Simulation summary

1. monoclinic ZrO₂, chromium replacing zirconium, charge +2, atom: O with 1 Cr at 1.74 Å and 3 Zr at 2.39 to 2.86 Å, 1.7 Å from the defect: r2SCAN ΔSCF (remark: such values missed their lab check; metastable, as the same atoms form a lower defect; the ground state's spin is unsure) initial-state O 1s binding-energy shift with respect to the corresponding site in the pristine crystal 1.78 eV
2. (101) surface of α-cristobalite SiO₂ with OCH₃ at a coverage of 4.9 nm⁻², O atom (in HO2; bonded to O, and to C of the surface) of reacted O2 (turned into HO2 (with H from the slab, on C)), surface concentration Γ = 0.61 nm⁻²: r2SCAN ΔSCF on r2SCAN+rVV10 geometries (remark: its lab check passed, but had no case like this; other products may be lower) initial-state contribution to the O 1s core-level shift relative to the substrate peak 1.77 eV
3. hydroxylated anatase TiO₂(001) surface (4.7 terminal OH/nm²), O atom (bonded to H and O; donating an H bond to O) of intact adsorbed H2O2, surface concentration Γ = 0.78 nm⁻²: r2SCAN ΔSCF on r2SCAN+rVV10 geometries (remark: not checked against measurements; the real surface's full reconstruction is left out) ΔEIS(O 1s) relative to O bonded to H and O in gaseous H₂O₂ 0.86 eV
4. clean h-La₂O₃(0001) surface, surface O atom (bonded to 2 La, and to C of the adsorbate; 1.6 Å above the adsorbate-free surface's top heavy atom) beside reacted hexafluorobutadiene (split into 3 × F (on La) and C4F3 (on La and O)), surface concentration Γ = 0.83 nm⁻²: r2SCAN ΔSCF on r2SCAN+rVV10 geometries (remark: its lab check passed, but had no case like this; the substrate's O line converged slowly; other products may be lower) initial-state contribution to the O 1s core-level shift relative to the substrate peak 3.20 eV